First-principles data

With harmonic transition-state theory on rev-vdW-DF2, we obtain for SiHN(C(CH₃)(NCH₃))(CH₃)* → SiN(C(CH₃)(NCH₃))(CH₃)* + H* on the Co/Si-terminated CoSi₂(110) surface (remark: this method missed its lab check on barriers) a log10 of the forward rate constant in s⁻¹ at 200 °C of 5.4, a log10 of the forward rate constant in s⁻¹ at 300 °C of 6.8, a log10 of the forward rate constant in s⁻¹ at 400 °C of 7.7 and a log10 k_b (s⁻¹ per site, unit coverages) at 300 °C of 2.0.
Calculations on the surface reaction N₂O* → NO* + N* over Rh(111) at a Me-amd coverage of 2.5 per nm² (1.57 nm² cell, Me-amd: N,N'-dimethylacetamidinate) with harmonic transition-state theory on RPBE//rev-vdW-DF2 (remark: the reactant is unbound in this method, so this means little) yield a log10 of the forward rate constant in s⁻¹ at 200 °C of 9.0, a log10 of the forward rate constant in s⁻¹ at 300 °C of 9.6 and a log10 of the forward rate constant in s⁻¹ at 400 °C of 10.0.